Simulation summary

bare Si(100), with buckled dimers (p(2×2)), one impact of a neutral 25 eV Ar atom, incident along the normal, on a line that passes 1.79 Å from Si at the top and 0.84 Å from Si 1.4 Å below the top, slab at 0 K, at the moment of the greatest force on the projectile by r2SCAN molecular dynamics (remark: one trajectory, not a mean) -> total force on the impinging particle 17.8 eV/Å, internuclear distance between the projectile and the closest Si atom 1.75 Å, projectile position along the inward surface normal, with the highest host atom as zero 0.26 Å, kinetic energy (KE) of the impinging particle 12.90 eV
rearranged form of amorphous SiO2 with F, one impact of a neutral 25 eV Ar atom, incident along the normal, on a line that passes 0.56 Å from F 1.4 Å below the top and 0.92 Å from Si 2.3 Å below the top, slab at 0 K, at the moment of the greatest force on the projectile by r2SCAN molecular dynamics (remark: one trajectory, not a mean; a learned potential made the glass) -> total force on the impinging particle 26.9 eV/Å, internuclear distance between the projectile and the closest F atom 1.61 Å, projectile position along the inward surface normal, with the highest host atom as zero 0.12 Å
bare (111) face of Pt, one impact of a neutral 6.8 eV Xe atom, incident axis tilted 30° from the surface normal, two top-layer Pt atoms 0.85 and 1.93 Å off axis, slab T = 0 K, at the time step of largest force on the projectile by r2SCAN molecular dynamics (remark: one trajectory, not a mean) -> total force on the impinging particle 11.7 eV/Å, internuclear distance between the projectile and the closest Pt atom 2.17 Å, projectile position along the inward surface normal, with the highest host atom as zero -1.64 Å, kinetic energy (KE) of the impinging particle 1.45 eV
bare (-111)-oriented monoclinic HfO2 surface, one impact of a neutral 15 eV Ar atom, incident along the normal, on a line that passes 0.80 Å from O 1.2 Å below the top and 1.59 Å from Hf 1.2 Å below the top, slab at 0 K, at the moment of the greatest force on the projectile by r2SCAN molecular dynamics (remark: one trajectory, not a mean) -> total force on the impinging particle 19.5 eV/Å, internuclear distance between the projectile and the closest Hf atom 1.94 Å, projectile position along the inward surface normal, with the highest host atom as zero 0.04 Å